Task: estimate the r²SCAN with HSE06 band edges result for a Fe dopant on a Cd site (Fe_Cd) in BiCdS2Br (C2/m) (Wyckoff 2a (0, 0, 0), at the chemical potential limit that most favors the defect).
Answer: energy of defect formation with the Fermi level at the gap centre 0.38 eV

Q: What does r²SCAN with HSE06 band edges give for an O self-interstitial (O_i) in Nb2P4O15 (P21) (growth conditions giving the lowest defect formation energy) (remark: further charges may be stable)?
A: The defect formation energy at the valence band maximum (q = +4) is -2.22 eV, the defect formation energy at the valence band maximum (q = +3) is -2.59 eV, the defect formation energy at the valence band maximum (q = +2) is -1.43 eV, the defect formation energy at the valence band maximum (q = +1) is -0.47 eV, the defect formation energy at the valence band maximum (q = 0) is 1.77 eV and the defect formation energy at the valence band maximum (q = -2) is 8.56 eV.

Task: estimate the r2SCAN meta-GGA result for an As dopant on a N site neighboring a P dopant on a N site (As_N–P_N) in wurtzite gallium mononitride (P63mc).
Answer: lowest energy found relative to the nearest-neighbour configuration for defects 4.5 Å apart in charge state 0 -0.09 eV

Q: What does r2SCAN meta-GGA give for the (100) face of Na3POS3 (sodium trithiophosphate) (Cmc21) (Na-terminated, with S beneath, from the bulk band edges)?
A: The ionization energy is 5.52 eV.

Task: estimate the r²SCAN+U result for the (010) surface of Sr2Mn(PO4)(P2O7) (P21/c) (ending in Sr (out of SrMnPO3) over O, O (out of PO3), O, PO2 (out of PO3), MnPO (out of SrMnPO) and 2 O, from the bulk band edges).
Answer: electron affinity 5.08 eV

Q: What does r2SCAN meta-GGA give for the (100) face of inverse Heusler Fe2NiSi (terminated by a half-occupied layer of FeSi, with FeNi beneath)?
A: The surface energy per unit area is 2.61 J/m^2.

Q: What does r²SCAN+rVV10 with HSE06 band edges give for a Te-on-Se antisite (Te_Se) in Ba4In2Te2Se5 (P4/mbm) (8k position, fractional coordinates 0.34, 0.84, 0.2) (remark: further charges may be stable)?
A: The number of unpaired electrons per defect of charge +1 is 1 and the number of unpaired electrons per defect of charge 0 is 0.00.

Task: estimate the HSE06 hybrid DFT result for an O self-interstitial (O_i) in CaAs2O6 (P-31m).
Answer: trap level Et − Ev (+/0) 1.76 eV, trap depth Ec − Et (+/0) 3.95 eV, trap level Et − Ev (0/2−) 4.83 eV and trap depth Ec − Et (0/2−) 0.88 eV

Q: What does r2SCAN meta-GGA give for the (110) surface of Pb (Fm-3m) (ending in Pb over Pb)?
A: The outward relaxation of surface Pb atoms relative to the slab center is -0.30 Å.

Q: What does r²SCAN with HSE06 band edges give for a F dopant on an O site (F_O) in CaSn(BO3)2 (R-3)?
A: The PL FWHM (300 K, hole capture, initial charge -1) is 0.78 eV.

Task: estimate the r²SCAN+rVV10 result for the (110) face of Sr5In2P6 (Pbam) (terminated by a half-occupied layer of Sr, with P beneath, from the bulk band edges).
Answer: ionization energy 2.71 eV

Q: What does HSE06 hybrid DFT give for the (31-1) surface of Pb2(SO4)F2 (C2/c) (ending in O (out of PbOF) over PbF (out of PbOF) and S, from the bulk band edges)?
A: The electron affinity is 1.84 eV.

Q: What does DD-RSH-CAM give for a Mg dopant on an Al site (Mg_Al) in AlSnSbO6 (P-31c) (remark: further charges may be stable)?
A: The trap level Et − Ev (0/−) is 2.03 eV and the trap depth Ec − Et (0/−) is 2.95 eV.

Q: What does r2SCAN meta-GGA give for a neutral Ti vacancy in Bi2Ti4O11 (C2/c) (site 8f at 0.05 0.25 0.64, Ti-rich)?
A: The E_form is 12.46 eV.

Task: estimate the r2SCAN meta-GGA result for the (001) face of TaW (Cmmm) (W-terminated, with Ta beneath).
Answer: work function φ 4.86 eV

Task: estimate the r2SCAN meta-GGA result for a Sr dopant on a Hf site neighboring a Sr dopant on a Hf site (Sr_Hf–Sr_Hf) in ordered Hf0.5Zr0.5O2 (Pc) (long-range-ordered alloy) (remark: Sr_Hf–Sr_Hf(-4) can rearrange into a lower defect).
Answer: trap level Et − Ev (2−/4−) 0.86 eV

Task: estimate the r²SCAN with HSE06 band edges result for a missing Ga atom (v_Ga) in defect chalcopyrite zinc selenogallate (I-4) (Wyckoff position 2b at (0, 0, 0.5)) (remark: further charges may be stable).
Answer: trap level Et − Ev (3+/2+) 0.10 eV, trap depth Ec − Et (3+/2+) 2.41 eV, trap level Et − Ev (2+/+) 0.55 eV, trap depth Ec − Et (2+/+) 1.97 eV, trap level Et − Ev (+/−) 0.77 eV and trap depth Ec − Et (+/−) 1.75 eV

Q: What does r²SCAN+U give for a random mixed crystal of NixMg1−xMoO4 (x = 0.25) (P2/c)?
A: The average sphere-integrated spin moment magnitude per Ni atom is 1.70 μ_B.

Q: What does r2SCAN meta-GGA give for a random mixed crystal of Cu3V0.5As1.5O8 (P-1)?
A: The formation energy is -1.24 eV/atom.

Q: What does r²SCAN with HSE06 band edges give for O vacancy in ErPO4 (I41/amd) (in the growth that favours it most) (remark: further charges may be stable)?
A: The energy of defect formation with the Fermi level at the gap centre is 1.28 eV.

Task: estimate the r²SCAN with HSE06 band edges result for Al on N's site in Al11O15N (P1).
Answer: trap level Et − Ev (0/−) 5.79 eV and trap depth Ec − Et (0/−) 0.17 eV

Task: estimate the r2SCAN meta-GGA result for the (31-1) face of Ni2VSn (C2/m) (Ni2VSn-terminated, with Ni2VSn beneath).
Answer: work function φ 4.44 eV

Q: What does PBE0 give for a Ba dopant on a Hf site neighboring a Sn dopant on a Hf site (Ba_Hf–Sn_Hf) in monoclinic hafnium(IV) oxide (P21/c) (remark: the host may rearrange around Ba_Hf–Sn_Hf(0))?
A: The trap level Et − Ev (0/−) is 2.08 eV.

Task: estimate the r²SCAN+rVV10 result for the (001) face of monoclinic indium(II) selenide (C2/m) (Se-terminated, with In beneath).
Answer: outward relaxation of surface Se atoms relative to the slab center 0.04 Å